Q: What does r²SCAN+rVV10 give for NH2 on hexagonal La2O3(0001) after fluorination, bearing 15.0 F per square nanometre (undissociated, 0.83 molecules/nm²) (remark: one of several forms of this termination; the surface is metastable, as it has a lower form)?
A: The d_min(N_ads-La_surf) is 2.68 Å and the largest N-H bond length change upon adsorption is -0.004 Å.